{"compound": "C15 MgCu2", "method": "DFT (r2SCAN)", "hyperbolic window width ΔE [eV]": 0.00, "chroma √(a*² + b*²)": 10, "lightness index L*": 90, "color coordinate a*": -2, "b* color value (+ yellow, − blue)": 10, "lowest plasma energy ħω_p over all polarisations [eV]": 7.70}